crystal & symmetry & system & method & remark & net spin moment of the cell [μB] & largest spin moment on one atom [μB] \\
\hline
AlGa2P3 & P3m1 & point defect S_P (site 3 of 6), x_S = 5.56% & DFT-r2SCAN & doubtful & 0.000 & 0.000 \\
Ga2AlN3 & P3m1 & Sn substituting for Al (site 2 of 2), 25% Sn & DFT-HSE06 & doubtful & 0.125 & 0.037 \\